Calculated properties

La4Cu3O4S4 (I-42m) / DFT-r2SCAN / modulus of elasticity in shear 40.3 GPa / modulus of elasticity in tension 104 GPa / ν 0.29 / crystal density 5.84 g/cc / inverse volume compressibility 79.5 GPa / universal anisotropic index 0.68
Ga4TiO8 (C2/m) / DFT-r2SCAN / modulus of elasticity in shear 79.1 GPa / modulus of elasticity in tension 206 GPa / ν 0.30 / crystal density 5.21 g/cc / inverse volume compressibility 163 GPa / universal anisotropic index 0.72
LaFeBC (P4/nmm) / DFT-r2SCAN / modulus of elasticity in shear 61.7 GPa / modulus of elasticity in tension 157 GPa / ν 0.28 / crystal density 6.19 g/cc / inverse volume compressibility 116 GPa / universal anisotropic index 0.51
Ba3Cr2NbO9 (P-3m1) / r2SCAN+U / modulus of elasticity in shear 107 GPa / modulus of elasticity in tension 266 GPa / ν 0.24 / crystal density 6.55 g/cc / inverse volume compressibility 172 GPa / universal anisotropic index 0.13